Calculated properties

r2SCAN run on SrCa2MoN4 (space group Pbca) finished: heat of formation = -1.20 eV per atom
r2SCAN+rVV10 run on Ca₆As₃O (space group Cmc2₁, orthorhombic) finished: heat of formation = -1.61 eV per atom